First-principles data

CaSrBr3Cl [R3m, #160]
functional: rev-vdW-DF2
remark: doubtful: the cell and its end members may not have kept one structure
energy of mixing from SrCaCl4 and SrCaBr4 in the R-3m structure: 14.33 meV/atom